r2SCAN+rVV10 run on rhombohedral BiTeF (R3m) finished: enthalpy of formation = -1.2 eV atom⁻¹
r2SCAN run on orthorhombic MnRhGe (Ima2) finished: enthalpy of formation = -0.5 eV atom⁻¹
r2SCAN+U run on orthorhombic LiVBO4 (Cmcm) finished: enthalpy of formation = -2.5 eV atom⁻¹
PBE run on Cu3FeS8 (R-3) finished: enthalpy of formation = -0.2 eV atom⁻¹
r2SCAN run on Sr3InO (Pm-3m), no spin finished: enthalpy of formation = -1.5 eV atom⁻¹
r2SCAN run on orthorhombic AgIO3 (Pnma) finished: enthalpy of formation = -0.3 eV atom⁻¹; vs observed: AgIO3 (Pca21): formation enthalpy = -171.1 kJ/mol (298 K)
r2SCAN run on triclinic FePO4 (P1) finished: enthalpy of formation = -2.1 eV atom⁻¹; vs observed: FePO4 (heterosite, Pnma): formation enthalpy = -299.6 kcal/mol
r2SCAN+U run on Fe3VO6 (C2) finished: enthalpy of formation = -1.9 eV atom⁻¹
PBE run on hexagonal TbNiAs (P6_3/mmc) finished: enthalpy of formation = -1.1 eV atom⁻¹
r2SCAN+U+rVV10 run on triclinic LiMnRuBr6 (P-1) finished: enthalpy of formation = -1.0 eV atom⁻¹
r2SCAN run on TmRh6As4 (P-6m2) finished: enthalpy of formation = -0.8 eV atom⁻¹
PBE run on orthorhombic PbLu2O4 (Cmcm) finished: enthalpy of formation = -2.7 eV atom⁻¹
r2SCAN run on orthorhombic HfZr4Sb4 (Cmcm) finished: enthalpy of formation = -0.7 eV atom⁻¹
r2SCAN+rVV10 run on monoclinic KPtO2 (P2/m) finished: enthalpy of formation = -1.1 eV atom⁻¹
r2SCAN run on BaTc2Ge2 (I4/mmm) finished: enthalpy of formation = -0.3 eV atom⁻¹
r2SCANh run on monoclinic NaLi3SiS4 (Cc) finished: enthalpy of formation = -1.3 eV atom⁻¹